Calculated properties

the reaction Ru(cyclo[CCH2CH2CHCHCH2CH2CH])(CO)3* → Ru(CO)3* + cyclo[CCH2CH2CHCHCH2CH2CH]* on Ru(0001) / RPBE//rev-vdW-DF2 (remark: a ligand is bound by another atom than usual; the saddle is mainly another motion than the bond's breaking) / forward activation barrier from the adsorbed reactant 0.05 eV